Calculated properties

Cr<sub>2</sub>MoN<sub>2</sub>Nb in P4mm by r²SCAN => density of states N(E) averaged over approximately E<sub>F</sub> ± 0.4 eV 0.432 states/eV per atom
Ga<sub>8</sub>Mg<sub>2</sub>Pd in P4/mmm, neutral Mg vacancy, 33-atom host supercell by HSEsol => density of states N(E) averaged over approximately E<sub>F</sub> ± 0.4 eV 0.304 states/eV per atom
AuMgSb in I-4m2, substitutional Sn impurity at the Sb site, 25% Sn-doped, under -2% (001) epitaxial strain by vdW-DF (remark: doubtful: it relaxed to a cell whose proportions differ from the given one's by over 8%) => density of states N(E) averaged over approximately E<sub>F</sub> ± 0.4 eV 0.219 states/eV per atom
SrCuZn in P-62m by r2SCAN+D3(BJ) => density of states N(E) averaged over approximately E<sub>F</sub> ± 0.4 eV 0.559 states/eV per atom
CuIn<sub>3</sub>Sr in I4mm by PBEsol => density of states N(E) averaged over approximately E<sub>F</sub> ± 0.4 eV 0.393 states/eV per atom
ZrInTe in P4/nmm, I substituting for Te, 1 in 8 by HSEsol => density of states N(E) averaged over approximately E<sub>F</sub> ± 0.4 eV 0.347 states/eV per atom
DyTl<sub>3</sub> in Pm-3m by PBEsol => density of states N(E) averaged over approximately E<sub>F</sub> ± 0.4 eV 1.452 states/eV per atom, highest spin moment of any atom 4.606 μB
CoSiTi in P-62m, substitutional Mn impurity at the Ti site, with 16.7% manganese by HSE06 => density of states N(E) averaged over approximately E<sub>F</sub> ± 0.4 eV 0.308 states/eV per atom, spin polarization near the Fermi level -4.78 %, total spin moment m<sub>s</sub> of the cell 11.62 μB, highest spin moment of any atom 3.982 μB
Co<sub>2</sub>FePt in P4mm, neutral interstitial C, 32-atom host supercell by optPBE-vdW => density of states N(E) averaged over approximately E<sub>F</sub> ± 0.4 eV 1.022 states/eV per atom, spin polarization near the Fermi level -47.63 %, total spin moment m<sub>s</sub> of the cell 47.45 μB, highest spin moment of any atom 2.623 μB
SbSc in P6<sub>3</sub>/mmc, neutral Sc antisite on the Sb site (site 2 of 2), 32-atom host supercell by r²SCAN => density of states N(E) averaged over approximately E<sub>F</sub> ± 0.4 eV 0.442 states/eV per atom
Ga<sub>3</sub>ZnZr<sub>2</sub> in R-3m, neutral Zn antisite on the Ga site, 24-atom host supercell by PBEsol => density of states N(E) averaged over approximately E<sub>F</sub> ± 0.4 eV 0.514 states/eV per atom
BCNi<sub>4</sub> in I422 by PBEsol => density of states N(E) averaged over approximately E<sub>F</sub> ± 0.4 eV 0.589 states/eV per atom, Ni<sub>2</sub>B–Ni<sub>2</sub>C mixing energy (I4/mcm endmembers as reference) -0.779 meV atom⁻¹
C<sub>2</sub>Hf<sub>4</sub>MoN<sub>4</sub>Nb in P1 by AM05 => density of states N(E) averaged over approximately E<sub>F</sub> ± 0.4 eV 0.361 states/eV per atom
C<sub>5</sub>Ge<sub>3</sub>Si<sub>6</sub>Sn<sub>2</sub> in Pm by GFN1-xTB (tight binding) => density of states N(E) averaged over approximately E<sub>F</sub> ± 0.4 eV 0.154 states/eV per atom
AgCuSc<sub>4</sub> in P4/mmm by r²SCAN (remark: doubtful) => density of states N(E) averaged over approximately E<sub>F</sub> ± 0.4 eV 0.864 states/eV per atom
Mo<sub>2</sub>Se<sub>8</sub>VW in P3m1, neutral Se self-interstitial, 36-atom host supercell by HSE06 => density of states N(E) averaged over approximately E<sub>F</sub> ± 0.4 eV 0.068 states/eV per atom, spin polarization near the Fermi level 27.27 %, total spin moment m<sub>s</sub> of the cell 3.048 μB, highest spin moment of any atom 1.269 μB
ordered Hf<sub>0.5</sub>Ti<sub>0.5</sub>C in R3m, substitutional B impurity at the C site (site 7 of 8), with 12.5% boron by r²SCAN => density of states N(E) averaged over approximately E<sub>F</sub> ± 0.4 eV 0.157 states/eV per atom
MoRh<sub>7</sub> in Fm-3m, neutral interstitial C, 32-atom host supercell by vdW-DF-cx => density of states N(E) averaged over approximately E<sub>F</sub> ± 0.4 eV 1.153 states/eV per atom
hexagonal Co<sub>3</sub>N, substitutional As impurity at the N site, substitution level 1/6 by HSE06 => density of states N(E) averaged over approximately E<sub>F</sub> ± 0.4 eV 0.171 states/eV per atom, spin polarization near the Fermi level -22.01 %, total spin moment m<sub>s</sub> of the cell 35.97 μB, highest spin moment of any atom 2.175 μB
Hf2CuZn6 in P-3m1, neutral Zn-on-Hf antisite, 27-atom cell by r2SCAN-L => density of states N(E) averaged over approximately E<sub>F</sub> ± 0.4 eV 0.524 states/eV per atom
F<sub>5</sub>SrW in C2/c, substitutional Mo impurity at the W site, substitution level 1/4 by PBEsol => density of states N(E) averaged over approximately E<sub>F</sub> ± 0.4 eV 0.094 states/eV per atom, spin polarization near the Fermi level 26.41 %, total spin moment m<sub>s</sub> of the cell 12 μB, highest spin moment of any atom 1.874 μB
Au<sub>2</sub>Pd<sub>6</sub>Zr in C2/m, neutral Pd vacancy (next to 4 Au, 5 Pd and 3 Zr), 36-atom host supercell by BEEF-vdW => density of states N(E) averaged over approximately E<sub>F</sub> ± 0.4 eV 0.552 states/eV per atom
Al<sub>7</sub>CaCu<sub>4</sub>Pb in P1, middle dopant–dopant configuration by HSE06 => density of states N(E) averaged over approximately E<sub>F</sub> ± 0.4 eV 0.228 states/eV per atom
B<sub>2</sub>Fe<sub>2</sub>Ni in P4/mbm, substitutional Li impurity at the Ni site, substitution level 1/8 by HSE12s => density of states N(E) averaged over approximately E<sub>F</sub> ± 0.4 eV 0.220 states/eV per atom, spin polarization near the Fermi level -44.56 %, total spin moment m<sub>s</sub> of the cell 46.21 μB, highest spin moment of any atom 2.956 μB
RuCu5 in Pm by r²SCAN => density of states N(E) averaged over approximately E<sub>F</sub> ± 0.4 eV 0.491 states/eV per atom, arithmetic mean of the Voigt and Reuss shear moduli 60.21 GPa, modulus of elasticity (Hill average) 162.9 GPa, isotropic Poisson ratio (VRH) 0.353, longitudinal acoustic velocity (polycrystalline average) 5.218 km/s, speed of sound (shear waves, polycrystal) 2.490 km/s
Mg<sub>2</sub>Pd<sub>3</sub>Sn<sub>2</sub> in R3m, substitutional Cd impurity at the Pd site (site 2 of 3), substitution level 1/12 by optB86b-vdW => density of states N(E) averaged over approximately E<sub>F</sub> ± 0.4 eV 0.378 states/eV per atom
AuMg<sub>2</sub>Pd<sub>9</sub> in P4/mmm by r2SCAN+rVV10 => density of states N(E) averaged over approximately E<sub>F</sub> ± 0.4 eV 0.809 states/eV per atom
CoFe<sub>6</sub>Ni in R-3m, neutral Ni antisite on the Fe site (next to 3 Co, 4 Fe and 1 Ni), 32-atom host supercell by OFR2 => density of states N(E) averaged over approximately E<sub>F</sub> ± 0.4 eV 0.764 states/eV per atom, spin polarization near the Fermi level -47.42 %, total spin moment m<sub>s</sub> of the cell 71.02 μB, highest spin moment of any atom 2.755 μB
BaGa<sub>3</sub>Pt in I4mm by HSE06 => density of states N(E) averaged over approximately E<sub>F</sub> ± 0.4 eV 0.407 states/eV per atom
CoRh<sub>4</sub> in I4/m, neutral Co vacancy, 30-atom host supercell by PBEsol => density of states N(E) averaged over approximately E<sub>F</sub> ± 0.4 eV 1.400 states/eV per atom, spin polarization near the Fermi level -2.56 %, total spin moment m<sub>s</sub> of the cell 9.856 μB, highest spin moment of any atom 1.619 μB
MoNi<sub>5</sub> in F-43m by r²SCAN => density of states N(E) averaged over approximately E<sub>F</sub> ± 0.4 eV 0.953 states/eV per atom
ordered NbMoS<sub>1.5</sub>Se<sub>2.5</sub> in P3m1, substitutional Ta impurity at the Nb site (site 2 of 2), substitution level 1/6 by r2SCAN+rVV10 => density of states N(E) averaged over approximately E<sub>F</sub> ± 0.4 eV 0.404 states/eV per atom